{"compound": "low-density amorphous structure of InGaZnO4 at 5.53 grams per cubic centimetre", "system": "In atom (bonded to 5 O; to 6 O without the defect; 2.42 Å from the defect) at an O vacancy holding one H (charge +1; as H on metal; the missing O was bonded to 3 In and 1 Ga; nearest metals Ga at 1.9 Å, In at 2.3 Å, In at 2.4 Å, In at 2.5 Å and In at 3.0 Å)", "method": "DFT (r2SCAN)", "remark": "such values missed their lab check, which had only other elements; a learned potential made the glass", "C_Q (e²qQ/h) of ¹¹⁵In [MHz]": 226, "η (EFG)": 0.86}